| compound | method | remark | result |
|---|---|---|---|
| the gas-phase reaction Ga(OtBu) → Ga(OH) + Me2C=CH2 | ωB97M(2)//PBE0-D3(BJ) | not checked against measurements | ΔH^‡(298 K), single step 254.3 kJ mol⁻¹ |
| Ti(CH3C(CH2)CH3)(CH3)Cl2 adsorbed on Al-terminated γ-TiAl(110) | optB88-vdW//rev-vdW-DF2 | the same calculation in rev-vdW-DF2 missed its lab check; some starts fell apart, so it may be short-lived | formation energy referenced to solid Ti and gas-phase CH₄, HCl and H₂ -0.97 eV |